Calculations on the reaction HfCp(NMe2)3 → Hf(C5H5)(NMe2)2* + NMe2* (HfCp(NMe2)3 = (cyclopentadienyl)tris(dimethylamido)hafnium) at a full inhibitor layer of trimethylamine (bound by NMe3 → C3H8N* + ½ H2; 3.2 per nm²), less one molecule per cell, on bare ruthenium(0001) (surface cell area 1.57 nm²) with r²SCAN+rVV10 (remark: an unconfirmed saddle; the inhibitors move aside, over an unknown barrier) yield a Bader charge of the reacting Ru atom at the transition state of -0.15 e, a Bader charge of the reacting Hf atom at the transition state of 2.13 e and a Bader charge of the reacting N atom at the transition state of -1.12 e.